Calculations on a (100)-oriented PdTe4Y5 surface (I4/m) (9.5 Å thick) with hybrid DFT (HSE06) yield a computed band gap of 0.00 eV.